Calculated properties

CC(CF₃)O(ads) → CF₃CO(ads) + C(ads) on Rh(100) / RPBE//rev-vdW-DF2 / activation barrier from the adsorbed reactant 0.80 eV
reaction Ni(EtCp)2(g) + SiH3Cl(g) → NiSi(s) + 2 cyclo[C(CHCH3)CHCHCHCH](g) + 2 H2(g) + HCl(g) / optB88-vdW//rev-vdW-DF2 (remark: this method missed its lab check, putting depositions too far uphill) / electronic reaction energy 1.13 eV / reaction free energy with each gas at 1 bar (200 °C) -1.09 eV / reaction free energy with each gas at 1 bar (300 °C) -1.48 eV / reaction free energy with each gas at 1 bar (400 °C) -1.88 eV
Mo substituting for Al at the Σ5 (310)[001] symmetric tilt grain boundary in L12 Al3Sc, one solute atom per 1.06 nm² / GGA-PBEsol (remark: not checked against measurements) / Rice-Wang change in the work of separation per solute atom (negative if embrittling) (solute at its most stable site on either fracture surface) 0.97 eV
a-GaZnO (Ga:Zn = 1:5), mean spectrum of 8 random O atoms, quenched sample no. 4, free of defects, convolved with a 1 eV broadening function, energies calibrated on the observed peak of ZnO / r2SCAN with a full core hole (remark: such values missed their lab check; a learned potential made the glass) / onset of the O K-edge absorption (where the cross-section reaches 0.25 Mb) 532.18 eV / centroid of the O K-edge absorption (over 528 to 548 eV) 538.50 eV / peak energy of the O K-edge absorption (the only peak) 534.6 eV
unsupported 6-cation-layer (010) slab cleaved from ferroelectric o-ZrO₂ (Pca21), c-axis polarization, 4 H₂O added to each side of the slab, in-plane cell area 27 Å² / PBEsol on r2SCAN+rVV10 geometries (remark: the same calculation in r2SCAN+rVV10 missed its lab check; the bare film is only metastable) / energy change from the bare film (per H2O taken up, negative if favorable) -1.163 eV
bare cubic TaN(100), distorted, etch step *NH2 + *NH → *N + NH3(g) (NH3 forming from NH2 and a neighbouring NH; once the site has reacted with 3 HCl), 1.54 nm² cell / r2SCAN+rVV10 (remark: not checked against measurements; a higher saddle may lie on the way; its electronic state is in doubt; other bonds change too; the ideal slab's distortion is peculiar to this cell; the initial surface may have a lower form; the reference surface relaxed to a lower form; the saddle covers only a later part of the step) / activation barrier 1.03 eV
HfO₂ (space group Pca2₁, orthorhombic), F-on-O substitution adjacent to a C-on-O substitution, charge 0, spin 1/2, on the O site with 3 Hf at a mean 2.10 Å and the O site with 4 Hf at a mean 2.18 Å, about C1 symmetry, nucleus: O with 4 Hf at 2.14 to 2.25 Å, 2.53 Å from the atom with the most spin / DD-PBE0 on HSE06 geometries (remark: this charge is never the stable one; the electron may be partly the host's own; the sign means little, as η is near 1) / quadrupole coupling eQVzz/h of ¹⁷O 1.05 MHz
clean Au(111), reaction W(CO)6 → W(CO)5* + CO* (dissociative adsorption), in-plane supercell area 1.16 nm² / r2SCAN+rVV10 (remark: not checked against measurements) / adsorption energy before reaction (negative if bound) -0.52 eV / reaction energy (from the separated reactants to the product) -0.85 eV / reaction energy (from the separated reactants to the product, at the best site found) -0.93 eV
gas-phase formation of BF₂CH₃ and CH₄ from BF(CH₃)₂ and HF by protonolysis / CCSD(T)//ωB97X-D3(BJ) / reaction enthalpy at 298 K -150.5 kJ/mol
gaseous GeH3(NH2), name: aminogermane / G0W0@ωB97X-D3(BJ)//ωB97X-D3(BJ) (remark: not checked against measurements) / binding energy of occupied level 7 (counted from the highest, with levels of like energy grouped) 26.7 eV
β-Si3N4(0001) with 6.0 NH2 and 6.0 NH per nm², band of the N-H stretch of hydrogen-bonded NH2 bonded to Hf and Si (the higher in wavenumber of 2 such; one mode per cell) at the reacting site after the step N-HfCl3* + NH3 → N-HfCl2(NH2)* + HCl (earlier: HfCl4 binds at N-H and loses Cl as HCl), 1.5 nm² cell / r2SCAN+rVV10 (remark: the product may have lower forms) / mean length of the stretching bonds 1.022 Å / Cartesian force constant between the bond's two atoms (along the bond) 37.6 eV/Å² / hydrogen-bond length from H to Cl 2.29 Å
Ga vacancy near the pseudomorphic Al₀.₂₅Ga₀.₇₅N/GaN(0001) interface, 1.0-Å depth in GaN relative to interface 1, (0001) (Ga-polar) GaN face adjoining Al₀.₂₅Ga₀.₇₅N, bonded to 4 N atoms / HSE (remark: one site in one model; a metastable level; a broken-symmetry spin state; this method missed its lab check) / transition level above valence band of GaN (+1/0) 0.70 eV / transition level below conduction band of GaN (+1/0) 2.51 eV / transition level above valence band of Al0.25Ga0.75N (+1/0) 0.92 eV / transition level below conduction band of Al0.25Ga0.75N (+1/0) 2.79 eV
HfZrO₄ (space group Pc, monoclinic), H interstitial defect adjacent to an Al-on-Zr substitution, polar orthorhombic phase, Hf and Zr in alternate (001) planes, charge +1, spin 1/2, about C1 symmetry, nucleus: O with 1 H at 0.98 Å, 1 Al at 1.93 Å, 1 Hf at 2.37 Å and 1 Zr at 2.61 Å, 2.76 Å from the atom with the most spin / r2SCAN on HSE06 geometries (remark: a lower, rearranged state exists; in a test radical the isotropic part was over 25% off the all-electron value) / isotropic ¹⁷O hyperfine coupling a -6.42 MHz / axial ¹⁷O hyperfine coupling b (A∥ = a + 2b) -4.20 MHz
hydroxylated (101) face of α-cristobalite SiO₂ with 4.9 OH nm⁻² present as single silanols, band of the symmetric N-H stretch of NH2 bonded to Hf (one mode per cell) at the reacting site after the step O-HfBr3* + NH3 → O-HfBr2(NH2)* + HBr (earlier: HfBr4 binds at O-H and loses Br as HBr), 1.6 nm² per periodic cell / HSE06-D3(BJ) (remark: the product may have lower forms) / mean length of the stretching bonds 1.012 Å
non-crystalline Hf₂Si₂O₅N₂, reaction Si-O + H2 → Si-H + H-O of one molecule with one Si-O bond, for a typical Si–O bond of 1.66 Å, with 2 O and 2 N neighbors on the attacked Si and 1 Si and 2 Hf on the leaving O, whose other bonds make angles of 92° and 97° with this bond / r2SCAN+rVV10 (remark: barely checked against measurements; a learned potential made the glass; other bonds change too; probably about 0.2 eV too low, to judge by coupled cluster on molecules; the search is unsure in glasses with a metal; the highest of 2 saddles) / transition-state energy (relative to the free gas and the empty glass) 3.04 eV / activation barrier (from the molecule's lowest state beside the bond) 2.14 eV
a-InGaZnO (In:Ga:Zn = 2:1:3), O atom (bonded to 2 In and 1 Zn; 3.47 Å from the defect) at an O vacancy holding one H (charge -1; as H on metal; the missing O was bonded to 3 In; nearest metals In at 2.1 Å, In at 2.6 Å, In at 2.6 Å, Ga at 2.6 Å and Ga at 3.1 Å) / r²SCAN (remark: such values missed their lab check; a learned potential made the glass; the structure isn't a minimum in HSE06; it may ionize in a larger cell; metals trap two of the electrons, and in HSE06 such forms are almost never as stable as charge +1) / quadrupole coupling C_Q of ¹⁷O 5.26 MHz / field-gradient asymmetry η 0.71